## clean Mo(110) surface, reaction benzotriazole → C6H4N3* + H* (by C-H scission), in-plane cell area 1.12 nm², pressure of the gas 10 Pa
transition-state theory on optB88-vdW//r2SCAN+rVV10 results
remark: r2SCAN+rVV10 missed its lab check on sticking probabilities; with estimated vibrations
Arrhenius Ea of the reaction from the adsorbed state at 250 °C: 0.69 eV
log10 of the rate constant from the adsorbed state in s⁻¹ at 250 °C: 6.6
base-10 logarithm of the reverse rate coefficient in s⁻¹ at 250 °C: 4.2
log10 of the reactive sticking coefficient at 250 °C: 0.0

## bare Ru(0001), reaction Hf(NMe2)4 → C8H23HfN4* + H* (by C-H scission; Hf(NMe2)4 = tetrakis(dimethylamido)hafnium) at a full inhibitor layer of N,N-dimethylaniline (bound by PhNMe2 → C8H10N* + ½ H2; 1.9 per nm²), less one molecule per cell,, 1.57 nm² cell, gas at 10 Pa
transition-state theory on optB88-vdW//r2SCAN+rVV10 results
remark: not checked against measurements; with estimated vibrations
Arrhenius Ea of the reaction from the adsorbed state at 250 °C: 0.46 eV
log10 of the rate constant from the adsorbed state in s⁻¹ at 250 °C: 8.7
base-10 logarithm of the reverse rate coefficient in s⁻¹ at 250 °C: 7.1
log10 of the reactive sticking coefficient at 250 °C: 0.0

## amorphous SiO2 with 4.1 OH per nm², reaction [CH3O3S]* + MoCl5 → Cl* + [CH3O3S]MoCl4 at a full inhibitor layer of methanesulfonic acid (bound by MeSO3H + OH* → CH3SO3* + H2O; 3.4 per nm²), less one molecule per cell,, 1.45 nm² cell, gas at 10 Pa
transition-state theory on rev-vdW-DF2//r2SCAN+rVV10 results
remark: not checked against measurements; a higher saddle may lie on the way; from a constrained structure, not a true saddle; one patch of a glass that a learned potential made; the slab has a lower form; with estimated vibrations
Arrhenius Ea of the reaction from the adsorbed state at 400 °C: 1.31 eV
log10 of the rate constant from the adsorbed state in s⁻¹ at 400 °C: 3.4
base-10 logarithm of the reverse rate coefficient in s⁻¹ at 400 °C: 7.7
log10 of the reactive sticking coefficient at 400 °C: -9.0

## a-Al2O3 slab with 7.2 surface OH per nm², reaction O-H* + SiH3Me → O-SiH2Me* + H2 (SiH3Me = methylsilane), in-plane cell area 1.11 nm², pressure of the gas 10 Pa
transition-state theory on HSE06-D3(BJ)//r2SCAN+rVV10 results
remark: r2SCAN+rVV10 missed its lab check on sticking probabilities; a higher saddle may lie on the way; includes a surface proton's move; one patch of a glass that a learned potential made; other bonds change too; the slab has a lower form
Arrhenius Ea of the reaction from the adsorbed state at 250 °C: 0.67 eV
log10 of the rate constant from the adsorbed state in s⁻¹ at 250 °C: 4.0

## amorphous Si3N4 surface with 4.3 NH2 nm⁻² and 4.3 NH nm⁻², reaction [C5H7O2]* + Mo(cht)(CO)3 → [C5H7O2]Mo(cht)(CO)2* + CO (Mo(cht)(CO)3 = tricarbonyl(cycloheptatriene)molybdenum) at a full inhibitor layer of acetylacetone (enol) (bound by Hacac + NH2* → C5H7O2* + NH3; 3.4 per nm²), in-plane cell area 1.16 nm², pressure of the gas 10 Pa
transition-state theory on optB88-vdW//r2SCAN+rVV10 results
remark: not checked against measurements; an unconfirmed saddle; its edge-sharing tetrahedra may be unusually reactive; one patch of a glass that a learned potential made; the slab has a lower form; with estimated vibrations
Arrhenius Ea of the reaction from the adsorbed state at 250 °C: 1.35 eV
log10 of the rate constant from the adsorbed state in s⁻¹ at 250 °C: 0.3
base-10 logarithm of the reverse rate coefficient in s⁻¹ at 250 °C: 9.2
log10 of the reactive sticking coefficient at 250 °C: -11.0

## clean W(110) surface, reaction HfCp(NMe2)3 → C11H22HfN3* + H* (by C-H scission; HfCp(NMe2)3 = (cyclopentadienyl)tris(dimethylamido)hafnium) at a full inhibitor layer of 2,2,6,6-tetramethyl-3,5-heptanedione (enol) (bound by Hthd → C11H19O2* + ½ H2; 1.3 per nm²), in-plane cell area 1.48 nm², pressure of the gas 10 Pa
transition-state theory on optB88-vdW//r2SCAN+rVV10 results
remark: not checked against measurements; with estimated vibrations
Arrhenius Ea of the reaction from the adsorbed state at 250 °C: 0.91 eV
log10 of the rate constant from the adsorbed state in s⁻¹ at 250 °C: -0.5
log10 of the reactive sticking coefficient at 250 °C: -11.8

## a-HfO2 slab with 6.7 surface OH per nm², reaction O-H* + Hf(NMe2)4 → O-Hf(NMe2)3* + HNMe2 (Hf(NMe2)4 = tetrakis(dimethylamido)hafnium) at a full inhibitor layer of hexamethyldisilazane (bound by SiMe3(NHSiMe3) + H* → SiC3H9* + SiC3H11N; 2.5 per nm²), in-plane cell area 1.19 nm², pressure of the gas 10 Pa
transition-state theory on r2SCAN+rVV10 results
remark: not checked against measurements; one patch of a glass that a learned potential made; the top may be a constrained point on the way into the layer; with estimated vibrations
Arrhenius Ea of the reaction from the adsorbed state at 250 °C: 1.47 eV
log10 of the forward prefactor in s⁻¹ at 250 °C, with the adsorbed state as the initial state: 9.8
log10 of the rate constant from the adsorbed state in s⁻¹ at 250 °C: -4.3
log10 of the reactive sticking coefficient at 250 °C: -16.7

## bare TiN(100), reaction [C6H5N]H* + MoCp2H2 → [C6H5N]MoH(C5H5)2* + H2 (MoCp2H2 = bis(cyclopentadienyl)dihydridomolybdenum) at a full inhibitor layer of aniline (bound by aniline → C6H6N* + ½ H2; 4.5 per nm²), less one molecule per cell,, 1.78 nm² cell, gas at 10 Pa
transition-state theory on optB88-vdW//r2SCAN+rVV10 results
remark: not checked against measurements; a higher saddle may lie on the way; a spectator ligand has slipped on or left its metal; an unconfirmed saddle; with estimated vibrations
Arrhenius Ea of the reaction from the adsorbed state at 250 °C: 3.50 eV
log10 of the rate constant from the adsorbed state in s⁻¹ at 250 °C: -21.4
log10 of the reactive sticking coefficient at 250 °C: -32.7

## amorphous Si2N2O (1.7 NH2/nm², 3.4 OH/nm², 3.4 NH/nm²), reaction O-H* + HfCp(NMe2)3 → O-Hf(C5H5)(NMe2)2* + HNMe2 (HfCp(NMe2)3 = (cyclopentadienyl)tris(dimethylamido)hafnium), in-plane cell area 1.18 nm², pressure of the gas 10 Pa
transition-state theory on ωB97M-V//r2SCAN+rVV10 results
remark: r2SCAN+rVV10 missed its lab check on sticking probabilities; its edge-sharing tetrahedra may be unusually reactive; one patch of a glass that a learned potential made; the slab has a lower form
Arrhenius Ea of the reaction from the adsorbed state at 250 °C: 0.09 eV
log10 of the rate constant from the adsorbed state in s⁻¹ at 250 °C: 11.7
base-10 logarithm of the reverse rate coefficient in s⁻¹ at 250 °C: 4.8
log10 of the reactive sticking coefficient at 250 °C: 0.0

## clean Cu(111) surface, reaction [C4H9S]* + Si2Cl6 → Cl* + [C4H9S]Si(SiCl3)Cl2 at a full inhibitor layer of butanethiol (bound by BuSH → C4H9S* + ½ H2; 6.1 per nm²), less one molecule per cell,, in-plane cell area 1.48 nm², pressure of the gas 10 Pa
transition-state theory on r2SCAN+rVV10 results
remark: not checked against measurements; with estimated vibrations
Arrhenius Ea of the reaction from the adsorbed state at 400 °C: 2.08 eV
log10 of the forward prefactor in s⁻¹ at 400 °C, with the adsorbed state as the initial state: 13.0
log10 of the rate constant from the adsorbed state in s⁻¹ at 400 °C: -2.5
base-10 logarithm of the reverse rate coefficient in s⁻¹ at 400 °C: 1.6
log10 of the reactive sticking coefficient at 400 °C: -16.2